1. Y<sub>3</sub>Pt<sub>2</sub>Ni [P4/mmm], (101) face, 13.0 Å thick film: SG4 workfunction 3.50 eV
2. Fr₂KAlCl₆ (110) surface [Fm-3m], d_slab = 15.0 Å: GAM electron affinity χ 2.19 eV
3. NbPtS<sub>3</sub>Se [Pm], Va<sub>S</sub><sup>0</sup> center (site 3 of 3), 24-site supercell, all Δμ = 0 relative to the elemental phases: SCAN+rVV10 (remark: doubtful: it includes the strain energy of another functional's geometry) formation enthalpy 0.56 eV
4. ordered Sn<sub>0.75</sub>Ge<sub>0.25</sub>Se [Pm], Bi<sub>Se</sub> center (site 1 of 4), substituted fraction x = 1/16: optB88-vdW (remark: doubtful: it includes the strain energy of another functional's geometry) ΔE<sub>sub</sub> 1.73 eV
5. Pd<sub>6</sub>ZnIn<sub>5</sub> [C2/m], (010) face, 13.7 Å thick film: LDA (remark: doubtful: it includes the strain energy of another functional's geometry) surface energy per unit area 1.16 J/m²
6. Rb<sub>2</sub>Te<sub>5</sub> [C2/m], (110) face, 20.2 Å thick film: HSE06 electron affinity χ 2.57 eV
7. Pt<sub>5</sub>Al [P4/mmm]: rev-vdW-DF2 (remark: doubtful: it includes the strain energy of another functional's geometry) formation energy per atom -0.37 eV/atom
8. Mn<sub>4</sub>Fe<sub>2</sub>Pd<sub>2</sub>CoNi<sub>3</sub> [I4mm]: SevenNet-l3i5 (machine-learned potential) average volume per atom 13.1 Å^3/atom
9. Y<sub>2</sub>IrNi<sub>3</sub> [R-3m], Au<sub>Ir</sub> center, substituted fraction x = 1/4: r2SCAN ΔE<sub>sub</sub> 0.37 eV
10. ZrMo<sub>2</sub>SiC<sub>4</sub> [P3m1], (11-20) face, 3.4 Å thick film: AM05 workfunction 3.40 eV
11. Sr<sub>2</sub>TiPtO<sub>6</sub> [I4/m], (100) face, 8.2 Å thick film: HSE06 VBM depth below vacuum 6.35 eV
12. BeAl2Te4 [I-4], neutral Al vacancy (site 2 of 2), 35-atom cell: r²SCAN+D3(BJ) cell spin magnetic moment 1 μB, largest on-site spin moment 0.115 μB
13. L12 Ni<sub>3</sub>Ge [Pm-3m], Mo<sub>Ge</sub> center, with 11.1% molybdenum: PBEsol N(E) within ~0.4 eV of E<sub>F</sub> 0.618 states/eV per atom
14. Ti<sub>3</sub>CuZn<sub>2</sub> [P4/mmm], (110) face, 3.9 Å thick film: PBEsol workfunction 3.89 eV
15. LaZnGa3 [I4mm], Li substituting for Ga (5-fold site), 1 in 15: WC N(E) within ~0.4 eV of E<sub>F</sub> 0.302 states/eV per atom
16. TaNbMoRh [F-43m], Au substituting for Rh, 1 in 8: MS-B86bl N(E) within ~0.4 eV of E<sub>F</sub> 0.865 states/eV per atom
17. Sr3RuC4 [C2/m], (010) surface, 3.7 Å film: PBEsol computed direct gap E<sub>g</sub>,dir 0.396 eV
18. Li2Cu2TeO6 [C2/m], neutral Cu-on-Li antisite, 33-atom cell: RS-DDH (remark: doubtful) computed max. energy gap near E<sub>F</sub> 1.137 eV
19. Cu<sub>6</sub>MoO<sub>8</sub> [Pm-3]: HISS largest on-site spin moment 1.448 μB
20. ordered Cd<sub>0.875</sub>Hg<sub>0.125</sub>S<sub>0.875</sub>Se<sub>0.125</sub> [R3m], Cu<sub>i</sub><sup>0</sup> center, 48-site supercell, all Δμ = 0 relative to the elemental phases: MS1 (remark: doubtful: it includes the strain energy of another functional's geometry) formation enthalpy 1.74 eV
21. LaPb [I4<sub>1</sub>/amd]: r2SCAN formation energy per atom -0.74 eV/atom
22. YbNiSb half-Heusler, Al<sub>Ni</sub> center, substituted fraction x = 1/8: r2SCAN (remark: doubtful) ΔE<sub>sub</sub> 0.05 eV
23. HfPdNiAl [P-6m2], (11-20) face, 10.4 Å thick film: v2-sregTM workfunction 4.49 eV
24. ordered PbS<sub>0.2</sub>Te<sub>0.8</sub> [Immm]: r2SCAN (remark: doubtful) average electron effective mass 0.18 mₑ
25. HfTi<sub>2</sub>C<sub>2</sub> [R-3m]: PBEsol C33 278.9 GPa, C44 23.53 GPa, Hill-averaged Poisson ratio 0.311
26. NaSO<sub>4</sub> [P-1], (001) face, 5.8 Å thick film: HSE06 average nearest-neighbour interatomic distance 1.590 Å, film thickness measured between the outermost atomic centers 4.629 Å, closest atom–atom distance 1.435 Å
27. Hf<sub>6</sub>AlAs<sub>2</sub> [P-62m], (10-10) face, 12.5 Å thick film: r²SCAN+SOC workfunction 3.70 eV
28. Zr<sub>4</sub>TiC<sub>4</sub>N [Imm2]: r2SCAN formation energy per atom -1.25 eV/atom
29. rocksaline MgMoN<sub>2</sub>, (11-20) face, 7.2 Å thick film: LDA workfunction 3.97 eV
30. Co2Ge3O8 [C2/m], (100) surface, 14.3 Å film: r²SCAN+rVV10 magnetic moment per atom 0.46 μ_B/atom
31. TiRh<sub>8</sub> [I4/mmm], (110) face, 22.8 Å thick film: N12 workfunction 4.57 eV
32. Pd<sub>5</sub>SnGe [P4/mmm], Va<sub>Sn</sub><sup>0</sup> center, 28-site supercell, all Δμ = 0 relative to the elemental phases: HSE06 (remark: doubtful: it includes the strain energy of another functional's geometry) formation enthalpy 3.74 eV